Computed values

MACE-MPA-0 (machine-learned potential) run on BaPbZrNbO6 (I4/mmm) finished: highest zone-centre vibration of the computed cell = 639.8 cm⁻¹
DFT-LDA run on NiAl4 (R-3m) finished: density of states within about 0.2 eV of the Fermi level = 0.385 states/eV per atom
r2SCAN meta-GGA run on RuRhAl2 (P4/mmm), (110) surface, 10.5 Å film (remark: doubtful) finished: density of states within about 0.2 eV of the Fermi level = 0.528 states/eV per atom
r2SCAN meta-GGA run on zirconium mononitride (ZrN), (10-10)-oriented film, ca. 8 Å thick, outermost zirconium exchanged for tantalum finished: density of states within about 0.2 eV of the Fermi level = 0.241 states/eV per atom
DFT (PBEsol) run on Ti2CN (Pmmn), O substituting for N, 1 in 8 finished: density of states within about 0.4 eV of the Fermi level = 0.296 states/eV per atom
RPBE run on w-BN (P63mc), O substituting for N, 1 in 18 (remark: doubtful: it includes the strain energy of another functional's geometry) finished: substitution energy = 3.12 eV
DFT (PBE) run on Zn2CdMgO4 (P3m1, no. 156), (11-20) surface, 5.0 Å thick film finished: surface energy = 0.87 J/m²
DFT (PBEsol) run on Nb2CaBaO6 (P4mm, no. 99), Na(Ca) defect, 1 in every 4 substituted (remark: doubtful: it includes the strain energy of another functional's geometry) finished: substitution energy = 0.84 eV